Computed values

| formula | symmetry | system | method | remark | result |
|---|---|---|---|---|---|
| magnesium indium selenide (MgIn2Se4) | I-4, No. 82 | - | PBEsol0 | - | computed lowest direct bandgap 2.909 eV |
| strontium orthostannate (Sr2SnO4) | P4_2/ncm, No. 138 | +3.6% isotropic strain within the (001) plane | PBEsol | - | V/N 15.5 Å³/atom |
| Ir3 Ru1 | Pm-3m, No. 221 | - | PBEsol | - | electronic density of states near the Fermi level (within about 0.2 eV) 0.940 states/eV per atom; G_VRH 252.5 GPa; Young's modulus E in the Hill approximation 620.6 GPa; elastic stiffness c11 646.0 GPa; elastic stiffness c12 249.2 GPa; elastic stiffness c44 296.7 GPa |
| Ga7 Ti1 | Fm-3m, No. 225 | +1% isotropic strain within the (001) plane | PBEsol | - | V/N 16.7 Å³/atom |
| Sc4SbS3 | Pmm2 | - | MACE-MPA-0 (machine-learned potential) | - | incompressibility 74 GPa |
| La1 O1 P1 Pt1 | P4/nmm, No. 129 | - | r2SCAN | - | V/N 18.1 Å³/atom |
| Mn2 Ni2 Pt3 | Cm, No. 8 | - | PBEsol | - | net spin moment 1.19 μB/atom |
| Ir1 Mo1 Ta1 Ti1 | F-43m, No. 216 | - | SCAN | doubtful: it includes the strain energy of another functional's geometry | formation energy -0.74 eV atom⁻¹ |
| C3H5AuClN | P2_1/m, No. 11 | - | r2SCANh | - | computed lowest direct bandgap 4.659 eV |
| Ac2 Cl1 N1 O1 | P3m1, No. 156 | - | SevenNet-l3i5 (machine-learned potential) | - | formation energy -2.37 eV atom⁻¹ |
| pyrochlore Y2V2O7 | - | P = 4.5 GPa | r2SCAN | - | V/N 11.1 Å³/atom |
| Cd1 I4 Nb1 | C2/m, No. 12 | under +2.25% shear between [001] and [010] | LDA | - | electronic density of states near the Fermi level (within about 0.2 eV) 0.671 states/eV per atom; energy difference ΔE with respect to the unstrained lattice 1.021 meV per atom; shear stress τ 0.469 GPa |
| Cu1 Pd2 Ta1 | P4/mmm, No. 123 | - | PET-OMat-S (machine-learned potential) | - | G_VRH 68.27 GPa; Young's modulus E in the Hill approximation 181.0 GPa; elastic stiffness c11 277.6 GPa; elastic stiffness c12 104.7 GPa; elastic stiffness c13 144.3 GPa; elastic stiffness c33 215.2 GPa |
| H1 Li2 P1 S4 | P1, No. 1 | uniaxial strain ∥ [100]: -2% | r2SCAN | - | computed lowest direct bandgap 2.991 eV |
| S1 Sb1 Sc1 | P4/nmm, No. 129 | uniaxial strain ∥ [001]: +4.5% | AM05 | - | computed bandgap energy 0.00 eV |
| Al5 N2 P2 Sb1 | I-4m2, No. 119 | - | r2SCAN | doubtful | electronic density of states near the Fermi level (within about 0.2 eV) 0.148 states/eV per atom |